First-principles data

PBE run on HfN₂Zr (Cm, #8) finished: atomic volume = 11.9 Å^3/atom
HSE06@PBE run on Cd3ZnTe4 (Cm), +3% biaxial strain in the (001) plane finished: theoretical band gap = 1.22 eV
LDA run on Nb₂O₁₀TaV (Pm, #6), P = 12 GPa finished: harmonic mean of the directional hole effective masses = 2.328 m_e
PBE+D3(BJ) run on Al₄SSeTe₂ (P3m1, #156), -2% uniaxial strain parallel to [11̄00] finished: atomic volume = 26.2 Å^3/atom
r2SCAN+rVV10 run on GeO₂Sn (P4mm, #99) finished: ΔEf = -1.30 eV/atom
MACE-MPA-0 (machine-learned potential) run on AlGaO₃ (Cc, #9) finished: atomic volume = 13.3 Å^3/atom
MACE-MPA-0 (machine-learned potential) run on GeO₄Si (Cmmm, #65) finished: Hill-averaged shear modulus GH = 166.9 GPa, Young's modulus (Voigt–Reuss–Hill average) = 408.4 GPa
CHGNet 0.3.0 (machine-learned potential) run on LaNi₂ (P6/mmm, #191), in the unit cell of LaAg₂ finished: lowest q = 0 optical phonon frequency ν_opt (minus sign if imaginary) = -74.13 cm⁻¹